Calculated properties

| Formula | Space group | Method | Remark | Formation energy per atom [eV per atom] |
|---|---|---|---|---|
| Ga4Pt2ScSr | Amm2 | DFT-PBEsol | - | -0.76 |
| AlPd2Pt | I4/mcm | r2SCAN+SOC | doubtful: it includes the strain energy of another functional's geometry | -0.67 |
| AgTaHf | P4/nmm | DFT-PBEsol | - | -0.07 |
| ordered LuTa0.5Nb0.5Se4 | P2 | hybrid DFT (HSE06) | - | -1.20 |